First-principles data

crystal; space group; method; formation energy [eV per atom]
ordered TaTiGe0.5Si0.5; P4mm; HSE; -0.58